Calculated properties

Q: What does r²SCAN+rVV10 give for EtSH adsorbed on fluorinated α-Al2O3(0001), with 5.1 terminal F and 5.1 bridging F per nm² (not dissociated, surface concentration 0.73E14 cm-2)?
A: The shortest S_ads–Al_surf bond distance is 2.43 angstrom and the maximum adsorption-induced S–C bond length change is 0.018 angstrom.

Q: What does optB88-vdW//rev-vdW-DF2 give for Al(CH3)2 on Al/Ir-terminated IrAl(110) with 7.8 preadsorbed Cl atoms/nm² (cell cross-section 1.02 nm^2) (remark: the same calculation in rev-vdW-DF2 missed its lab check on clean surfaces; it binds differently on the clean surface)?
A: The E_ads − E_ads(clean surface), positive if weaker is 0.12 eV.

Task: estimate the r²SCAN+rVV10 result for the reaction La(OiPr)3* → La vacancy + La(OiPr)3(g) at a top La atom (originally bonded to 8 Cl) on LaCl3(10-10) (1.96 nm² cell) (remark: not checked against measurements).
Answer: energy to desorb the etch product 5.23 eV

Task: estimate the HSE06 on r²SCAN geometries result for an O atom (bonded to 2 In and 1 Ga at 1.81 to 2.17 Å) in amorphous InGaZnO4 (cooled at 3 K/ps) (defect-free, quenched sample 6) (remark: such values missed their lab check; a learned potential made the glass).
Answer: nuclear quadrupole coupling constant C_Q of ¹⁷O 4.24 MHz